Calculated properties

Hf2Zr3N4 in P-3m1 / r2SCAN / heat of formation -1.73 eV atom⁻¹
K3NaSi4 in P2_1/c / r2SCAN / heat of formation -0.13 eV atom⁻¹
ScTaNi2Sn2 in Pmn2_1 / r2SCAN / heat of formation -0.55 eV atom⁻¹
Nd3UO6Cl3 in P6_3/m / r2SCAN / heat of formation -3.36 eV atom⁻¹